1. Fe4Ni5Zn (Pmmm): r²SCAN+DMFT at 600 K with a fixed double counting resistivity change with the assumed scattering rate scaled by 0.1 5 %, S²σ (paramagnetic, DMFT, T = 600 K) 0.0 μW/(cm K²), electronic contribution to the thermal conductivity of the paramagnetic phase at 600 K (DMFT) 15.3 W/(m K)
2. barium bismuth telluride Ba₂Bi₂Te₅ (#164): vdW-DF-cx atomic volume 37.4 A^3/atom
3. hafnium nickel arsenide Hf₂NiAs (#11): r²SCAN+rVV10 density ρ 12.06 g/cm3, energy above the convex hull of competing phases -36 meV atom⁻¹, cohesive energy per atom 6.22 eV atom⁻¹, density of states at the Fermi level 0.54 per eV per atom
4. beta-ferrous sulfate: r²SCAN+U calculated electronic band gap 3.53 eV
5. intermetallic PuIn (#123): r2SCAN maximum local magnetic moment 5.40 μ_B, magnetization 0.00 T, magnitude of the spin polarisation of the Fermi-level density of states 0.00 %, energy of the lowest non-ferromagnetic order relative to the ferromagnetic state -28 meV per magnetic atom
6. Li₂NiF₄ (lithium tetrafluoronickelate(II)) (#74): Boltzmann equation in r²SCAN+U (remark: without scattering by spins) lattice thermal conductivity anisotropy κ_max/κ_min at 300 K (r2SCAN+U, BTE) 1.90, smallest principal value of the lattice thermal conductivity tensor at 300 K from the Boltzmann transport equation with r²SCAN+U 5.13 W/(m K), κl,avg at T = 300 K from r²SCAN+U 6.85 W/(m K)
7. Al2Ge2O7 (C2/c): r2SCAN conduction-band density of states effective mass 0.41 mₑ, hole density-of-states effective mass 6.79 mₑ, minimum CB to CB+1 separation ΔE_min around the CBM 1.86 eV, minimum directional electron effective mass 0.39 mₑ, electron effective mass in the heaviest direction 0.43 mₑ, absolute CBM offset between spin channels 0.00 eV
8. Mg2C (Fm-3m), (111) surface: r2SCAN ionization energy 3.01 eV
9. intermetallic Pd₄Pt₅ (#139): r²SCAN+rVV10 (remark: the magnetic order is undecided) maximum local magnetic moment 0.31 μ_B, magnetization 0.19 T, magnitude of the spin polarisation of the Fermi-level density of states 20 %, energy of the lowest non-ferromagnetic order relative to the ferromagnetic state 1 meV per magnetic atom
10. CaAuBi (F-43m): r2SCAN ΔHf -0.81 eV atom⁻¹
11. zirconium lead oxide Zr₆Pb₂O (#128): r2SCAN total magnetic moment per atom 0.00 μB per atom
12. Sn₃GeO₈ (#71): DD-r²SCANH with spin-orbit coupling DD-r²SCANH Eg(min. direct) − Eg(fundamental) 0.00 eV